[HSE06, with r²SCAN's spin-orbit correction] BaCu2Te2 [Pnma, #62]: calculated band gap in the cell = 1.05 eV